First-principles data

According to PET-OMat-S (machine-learned potential), Pb4SnSe3Te2 in R3m has an average volume per atom of 31.7 Å³/atom.

At the DFT-HSE06 level, Sr2CdSeO6 in #225 shows an average volume per atom of 12.8 Å³/atom.

According to rev-vdW-DF2, BaAlGe in #187 has an average volume per atom of 28.6 Å³/atom.

According to DFT-r2SCAN, MgGeP2 in #115 has an average volume per atom of 21.9 Å³/atom.